Calculated properties

At the r²SCAN on r²SCAN+rVV10 geometries level, a surface Co atom (bonded to 9 Co, and to F of the adsorbate; level with the adsorbate-free surface's top heavy atom; one of 6 alike) beside reacted SF4 (split into F2S (on Co) and 2 × F (on Co)) on pristine Co(0001) (adsorbate coverage of 1.19 per nm²) (remark: other products may be lower) shows an atoms-in-molecules (AIM) charge on Co in the ground state of 0.20 e, a QTAIM charge of Co in the presence of the core hole, including the hole's charge of 0.06 e, an on-site spin magnetic moment μ_s of Co (ground state, no core hole) of 1.95 μ_B and a local spin moment of Co in the presence of the core hole of 0.60 μ_B.